GGA-PBEsol run on La2AsSe in P4/mmm, No. 123 finished: elastic modulus C13 = 19.87 GPa, elastic modulus C33 = 191.5 GPa, elastic modulus C44 = 24.99 GPa, orientationally averaged unscreened plasma frequency = 4.061 eV, ωp (basal plane) = 4.022 eV, c-axis unscreened plasma energy = 4.136 eV
r²SCAN run on SrHgF4 in P4/mmm finished: V/N = 15.3 Å³ per atom